crystal  space group  case  method  result
tetragonal Y$_2$Au$_2$InBi intermetallic  I-42d  -  DFT-PBE  magnetic moment per atom 0.0 μ_B/atom
BaSbO3  C2/m  -  DFT-r2SCAN  formation enthalpy -2.2 eV atom⁻¹
cubic barium magnesium iridium oxide (Ba$_2$MgIrO$_6$)  Fm-3m  -  DFT-r2SCAN  largest site-resolved magnetic moment 1.10 μ_B; magnetisation μ$_{0M}$ 0.00 T
tetragonal iron hafnium nitride (Fe$_4$HfN$_5$)  I-4  -  DFT-r2SCAN  calculated energy gap 0.0 eV
trigonal rubidium platinum phosphide (RbPt$_4$P)  P3m1  -  DFT-r2SCAN  magnetic moment per atom 0.0 μ_B/atom
tetragonal Ti$_4$NbMoAl$_2$ intermetallic  I4/mmm  (1 1 0) surface plane  DFT-r2SCAN  surface energy 2.2 J m-2
orthorhombic Mn$_2$FeSn$_3$ intermetallic  Cmmm  -  DFT-r2SCAN  largest site-resolved magnetic moment 3.32 μ_B; magnetisation μ$_{0M}$ 0.00 T; abs((N_↑ − N_↓)/(N_↑ + N_↓)) at E$_F$ 0.0 %; energetic preference for ferromagnetism over the lowest-lying alternative ordering -7.6 meV per magnetic atom
orthorhombic Rb$_5$I$_4$Br  Amm2  -  r²SCAN+rVV10  average volume per atom 51 A^3/atom
triclinic Mn$_2$LiBr$_2$Cl$_4$  P1  -  r²SCAN+rVV10  average volume per atom 23 A^3/atom
LaCrC2  Amm2  -  DFT-r2SCAN  formation enthalpy -0.2 eV atom⁻¹
monoclinic RbBBrF$_3$  C2/m  -  r²SCAN+rVV10  magnetic moment per atom 0.0 μ_B/atom
triclinic H$_4$P$_3$O$_2$Cl$_7$  P1  -  r²SCAN+D4  theoretical density 1.76 g cm⁻³
KCuMnSe2  Cccm  -  DFT-PBE  average volume per atom 23 A^3/atom
monoclinic cesium iron oxide (CsFeO$_2$)  Cc  transition: Curie  DFT-r2SCAN  energy of the spin-disordered state relative to the magnetically ordered state 235 meV per spin; ratio of spin-disordered to spin-ordered local moment magnitude 103 %; P(spin-disordered) − P(spin-ordered) 1.4 GPa
FeThI5Br  Cc  -  r²SCAN+U  theoretical density 4.92 g cm⁻³; decomposition energy ΔE$_d$ (compound minus competing phases) 19 meV atom⁻¹
cubic lanthanum gold germanide (LaAuGe)  P2$_1$3  -  DFT-r2SCAN  formation enthalpy -0.8 eV atom⁻¹